crystal	symmetry	case	functional	remark	result
monoclinic PbTe5O11	C2/c	-	HSE06	-	atomic volume 16.8 A^3/atom
rhombohedral Ni2O3 (0001)	R-3c	slab: large	r2SCAN	-	r2SCAN E_ad(COOH) -1.16 eV; r2SCAN E_ad(HCOO) -0.09 eV; adsorption energy of COOH relative to that of HCOO at the r²SCAN level -1.072 eV
hexagonal YPd6Ga4	P-6m2	-	r2SCAN	-	theoretical band gap E_g 0.00 eV
HfTaSe4	C2/m	-	r2SCAN	-	shear modulus 21 GPa; elastic modulus (E) 50 GPa
Pr4Mg3Ru2	P2/m	-	r2SCAN	-	atomic volume 27.2 A^3/atom
MgNi4O5(O2)2	P2/c	-	r2SCAN	-	atomic volume 12.2 A^3/atom
rhombohedral Fe6AlGe (0001)	R-3m	-	r2SCAN	-	work function Φ 4.53 eV
triclinic Ag24Mg7CdF48	P-1	-	HSE06	-	theoretical band gap E_g 1.60 eV
cubic Zr3BiN (110)	Pm-3m	-	r2SCAN	-	work function Φ 3.12 eV
AgZn2AlSe4	I-42m	(101) surface, slab: large	the study of adsorption in HSE06+D4 (starting from r2SCAN's structures)	-	CO adsorption energy (HSE06+D4) -0.53 eV
orthorhombic Sr2OCl2	Ibam	start: HSE06	GW (G₀W₀@HSE06)	-	theoretical band gap E_g 6.20 eV
rhombohedral Mg8PdAl15O32	R-3m	-	r2SCAN	the magnetic order is undecided	total magnetic moment per atom 0.02 μ_B/atom
tetragonal BaSr3Ti4O12	I4mm	point defect Cu_i	the study of a defect (r2SCAN, against HSE06's band edges)	-	E_f(defect) at E_F = (E_V + E_C)/2 for the most favorable chemical potentials 2.13 eV; energy to form the interstitial from its elemental reservoir at a mid-gap Fermi level 2.13 eV
orthorhombic TaPtTe5	Cmcm	-	r2SCAN+rVV10	-	shear modulus 19 GPa; elastic modulus (E) 48 GPa
orthorhombic Sc4Sb3Te (001)	Cmmm	slab: large	RPBE	-	E_ads(O) from RPBE -2.46 eV
CsHgTe	C2/m	-	r2SCAN	-	theoretical band gap E_g 1.60 eV